[DFT (PBE)] WVO5 in I4mm: electronic DOS in a window of about ±0.2 eV centered on the Fermi energy = 0.318 states/eV per atom
[DFT (PBEsol)] ReMo4 in C2/m: electronic DOS in a window of about ±0.2 eV centered on the Fermi energy = 0.823 states/eV per atom
[DFT (PBEsol)] MoW2Nb2 in Cm, (001) plane strained biaxially by -1.5%: electronic DOS in a window of about ±0.2 eV centered on the Fermi energy = 0.506 states/eV per atom, strain energy Es = 8.207 meV atom⁻¹, average of the two in-plane principal stresses (tension taken as positive) = -5.119 GPa
[DFT (PBE)] MnFeCo6 in P4/mmm: electronic DOS in a window of about ±0.2 eV centered on the Fermi energy = 1.406 states/eV per atom